An O atom (bonded to 1 Ga and 2 Zn at 1.81 to 1.98 Å) in low-density amorphous InGaZnO4 (4.75 g/cm³) (defect-free, melt-quenched sample 1) was studied in r2SCAN with semicore states (remark: such values missed their lab check; a learned potential made the glass), where its ¹⁷O quadrupole coupling constant (C_Q) equals 5.22 MHz.